DFT results

compound; symmetry; system; method; remark; result
monoclinic InGa2Al2P3Sb2; Cm; -; MACE-MPA-0 (machine-learned potential); -; formation energy -0.30 eV/atom
CdHfN2; P3m1; -; DFT-PBEsol; -; bulk modulus 180 GPa
TaNbMo8; Cmmm; -; DFT-PBEsol; doubtful: it relaxed to a cell whose proportions differ from the given one's by over 8%; bulk modulus 265 GPa
tetragonal K2LiScI2Br4; I4/m; (110) plane strained biaxially by -1.5%; DFT-r2SCAN; -; calculated band gap 3.19 eV